Calculated properties

Be2Ge2PSbAs2 in P1, P1 order with 58% unlike pairs by N12-SX (remark: doubtful: it includes the strain energy of another functional's geometry) -> energy relative to the C2 ordering 29.15 meV per atom
Cd2Zn2S2SeTe in Fmm2 by PET-OMat-S (machine-learned potential) -> energy relative to the C2 ordering 7.491 meV per atom
ZnCd3Te2Se2 in Cm, P1 order with 50% unlike pairs by PBEsol -> energy relative to the C2 ordering 2.234 meV per atom
Ag2Al2STe3 in P1, P1 order with 50% unlike pairs by PET-OMat-S (machine-learned potential) -> energy relative to the C2 ordering 0.017 meV per atom
Ag4AuPdLa2 in P1, P1 order with 33% unlike pairs by SOGGA (remark: doubtful: it includes the strain energy of another functional's geometry) -> energy relative to the C2 ordering 5.566 meV per atom